Calculated properties

We ran DFT (r2SCAN) on the (110) surface of MnPd4 in I4/m (12.9 Å film) (remark: not the ground state) and found that its net spin moment is 1.1 μB per atom.
We ran BEEF-vdW on the (010) face of KCNSe in P21/c (11.2-Å-thick slab) and found that its electron affinity is 2.2 eV.
When K5PdO2Br in P4/mmm is calculated with DD-r²SCANH, the computed largest spacing between adjacent energy levels near the Fermi level is 2.755 eV and the computed HOMO-LUMO gap is 2.755 eV.
When Sb substituting for Sn (site 2 of 3) in La2PdCu3Sn4 in C222 (1 out of 12) is calculated with optB88-vdW (remark: doubtful: it includes the strain energy of another functional's geometry), the substitutional energy is -0.1 eV.